compound, space group, method, net moment [μB per atom]
triclinic Sn8Tl7LiP8S32, "P1, no. 1", HSEsol, 0.00
tetragonal Be5Te3Se2, "I-4m2, no. 119", r2SCAN, 0.00
orthorhombic Ni4Y3Ge4, "Immm, no. 71", r2SCAN, 0.00
orthorhombic Zn4Ag7Mg, "Cmmm, no. 65", r2SCAN, 0.00
orthorhombic NbTe3, "Cmcm, no. 63", rev-vdW-DF2, 0.00
orthorhombic AuY2Ge, "Amm2, no. 38", r2SCAN, 0.00
monoclinic VTiSe4, "P2/m, no. 10", r²SCAN+rVV10, 0.20
OsSbS, P21/c, r²SCAN+rVV10, 0.00